Simulation summary

Calculations on 3C-silicon carbide in F-43m, #216 with WC yield an energy per atom referenced to the P3m1 structure of 0.62 meV per atom.